First-principles data

compound, system, theory, remark, result
"asymmetric CSL boundary of fcc Cu with an F interstitial, Σ75, 52.2°, (3 -4 0)/(2 -11 10)", "site ranked 1 of 62 from the most stable by a learned potential, 1.04 solute atoms per nm²", GGA-PBEsol, not checked against measurements, segregation energy vs. lowest-energy bulk site in Cu (E_seg < 0: bound) -1.27 eV
Mn diffusion along the coincidence interface of Cu(111) with β-Si3N4(0001), "matched at 9:1 surface cells, rotated by 0°, Si3N4 strained by -0.3% and -0.3%", RPBE, the same calculation in r2SCAN missed its lab check; an idealized interface, energy of the segregated solute minus that at its most stable site in bulk Cu -0.37 eV
diffusion of Al along the coincidence interface between Cu(111) and N-terminated TiN(111), "matched at 4:3 surface cells, rotated by 30°, TiN strained by -2.4% and -2.4%", r²SCAN, this method missed its lab check; an idealized interface, energy of the segregated solute minus that at its most stable site in bulk Cu -0.50 eV